Computed values

Crystal & Case & Method & Remark & Bader charge of the reacting Mo atom at the transition state [e] & Bader charge of the reacting C atom at the transition state [e] & Bader charge of the reacting H atom at the transition state [e] \\
\hline
bare molybdenum(110) & reaction Ru(EtCp)2 → C14H17Ru* + H* (by C-H scission; Ru(EtCp)2 = bis(ethylcyclopentadienyl)ruthenium) at a full inhibitor layer of bis(dimethylamino)dimethylsilane (bound by SiMe2(NMe2)2 → SiC6H17N2* + ½ H2; 2.0 per nm²), less one molecule per cell,, 1.54 nm² periodic slab model & r²SCAN+rVV10 & an unconfirmed saddle; the inhibitors move aside, over an unknown barrier & 0.23 & -0.44 & -0.15 \\